DFT results

Compound, Symmetry, Functional, Remark, Result
4H SiC (10-10) covered by KMnF3 (111) [Pm-3m], -, r2SCAN+rVV10 with HSE06 band edges, -, valence band lineup (KMnF3 measured from SiC) -0.482 eV; conduction band lineup (KMnF3 measured from SiC) 1.45 eV
Ni(111) on YAlO3(100) (orthorhombic perovskite structure), -, r2SCAN+rVV10 with HSE06 band edges, -, Schottky barrier to the conduction band 3.34 eV
P-62m Pd2Si(10-10) on F-43m BN(110), -, r2SCAN+rVV10, this method failed a lab check: work of separation, interfacial work of separation 1.14 J m-2
SiO2 (101) [P4_12_12] grown on WSe2 (0001) [P6_3/mmc], -, r2SCAN+rVV10, -, interfacial work of separation 0.344 J m-2; shortest interatomic distance across the interface 2.66 Å; dipole potential step across the interface 2.05 eV
film of SrNbO3 (100) [Pnma] on MgAl2O4 (110) [Fd-3m], -, r2SCAN+rVV10 with HSE06 band edges, this method failed a lab check: a barrier's change between two metals on one substrate, Schottky barrier to the conduction band 2.38 eV; Schottky barrier to the valence band 4.89 eV
LaOCl (001) [P4/nmm] grown on LiCl (100) [Fm-3m], -, r2SCAN+rVV10, -, interfacial work of separation 0.182 J m-2; shortest interatomic distance across the interface 2.99 Å; dipole potential step across the interface -0.0564 eV
NdPt2 (100) [Fd-3m] grown on CdS (100) [F-43m], -, r2SCAN+rVV10, this method failed a lab check: work of separation, interfacial work of separation 1.89 J m-2
B2 TiCo, Pm-3m, r²SCAN, -, mass density 6.65 g cm⁻³; decomposition energy (negative if stable) -78 meV per atom; E_coh 5.11 eV atom⁻¹; D(EF) 0.58 per eV per atom
"SnS2 (0001) [P-3m1] grown on HfO2 (111) [Fm-3m], fit 2", -, r2SCAN+rVV10, -, interfacial work of separation 0.297 J m-2; shortest interatomic distance across the interface 3.03 Å; dipole potential step across the interface -0.0601 eV
Nb2MgO4, Pnnm, PBEsol, -, calculated minimum direct energy gap 1.48 eV
ScAlN2 (010) [Pmc2_1] [wurtzite (10-10)] covered by Al2O3 (01-12) [R-3c], -, r2SCAN+rVV10 with HSE06 band edges, -, valence band lineup (Al2O3 measured from ScAlN2) -2.07 eV; conduction band lineup (Al2O3 measured from ScAlN2) 1.92 eV
LaZn5 (11-21) [P6/mmm] grown on AlN (10-10) [P6_3mc], -, r2SCAN+rVV10, -, shortest interatomic distance across the interface 1.99 Å; dipole potential step across the interface -0.268 eV
Fm-3m SrO(100) on Fm-3m MnS(100), -, r2SCAN+rVV10 with HSE06 band edges, -, valence band lineup (SrO measured from MnS) -2.46 eV; conduction band lineup (SrO measured from MnS) -0.503 eV
Sb2S3 (100) [Pnma] covered by NaBr (100) [Fm-3m], -, r2SCAN+rVV10 with HSE06 band edges, -, valence band lineup (NaBr measured from Sb2S3) -1.10 eV; conduction band lineup (NaBr measured from Sb2S3) 2.46 eV
"TaN (100) [Fm-3m] grown on NbN (100) [Fm-3m], fit 2", -, r2SCAN+rVV10, -, interfacial work of separation 1.90 J m-2; shortest interatomic distance across the interface 2.11 Å; work function of TaN minus that of NbN 0.179 eV
SnS2 on MoSi2N4, -, r2SCAN+rVV10 with HSE06 band edges, -, conduction band lineup (SnS2 measured from MoSi2N4) -1.34 eV